With r2SCAN with independent particles and HSE06's gap, where absorption reaches 1 per μm, we obtain for Ag2MgO4 [I41/a] (remark: by direct transitions alone, 0.24 eV above the indirect gap) a photon energy at α = 1 × 10⁴ cm⁻¹ of 2.60 eV.
Calculations on K(BF4)Xe2 [I-4] with HSE yield a calculated band gap E_g of 7.79 eV.
Calculations on Ca2BiSbO6 [P2_1/c] with r²SCAN yield a heat of formation of -2.25 eV per atom.
Calculations on RbGaSb4 [Pnma] (temperature: 300) with Boltzmann equation in PET-MAD, on a structure that the potential relaxed and DFT didn't yield a κ_C/(κ_P + κ_C) at 300 K (phonon BTE, ML potential) of 5.95 %, a relative contribution of four-phonon processes to the scattering of heat-carrying modes at 300 K, from the Boltzmann transport equation with a machine-learned potential of 14.6 %, a phonon mean free path at which the normalized cumulative κ_L reaches 0.5 (BTE with an MLFF, T = 300 K) of 15.5 nm, a phonon thermal conductivity along a at 300 K from the BTE with MLIP force constants of 0.71 W/(m K), a κ_lat along the b axis at 300 K from the phonon Boltzmann equation with a machine-learned potential of 2.52 W/(m K) and a phonon thermal conductivity along the c axis at 300 K from the BTE with an ML potential of 0.58 W/(m K).
With r2SCAN+rVV10, we obtain for the (101) surface of InAlTe2 [I-42d] a γ_surf of 0.31 J/m2.
Calculations on a TlSb2O6(111) slab [P4_2/mnm] with r²SCAN yield a γ_surf of 0.50 J/m2.
Calculations on the (20-3) surface of ZnGaGeN3 [P21] with r²SCAN (remark: may be polar) yield a γ_surf of 1.77 J/m2.
Calculations on YOF [P4/nmm] (temperature: 300, grain: 20) with Boltzmann equation in PET-MAD, on a structure that the potential relaxed and DFT didn't yield a κ_C/(κ_P + κ_C) at 300 K (phonon BTE, ML potential) of 9.00 %, a relative contribution of four-phonon processes to the scattering of heat-carrying modes at 300 K, from the Boltzmann transport equation with a machine-learned potential of 8.0 %, a phonon mean free path at which the normalized cumulative κ_L reaches 0.5 (BTE with an MLFF, T = 300 K) of 4.2 nm, a phonon thermal conductivity along a at 300 K from the BTE with MLIP force constants of 7.02 W/(m K), a κ_lat along the b axis at 300 K from the phonon Boltzmann equation with a machine-learned potential of 7.02 W/(m K) and a phonon thermal conductivity along the c axis at 300 K from the BTE with an ML potential of 3.87 W/(m K).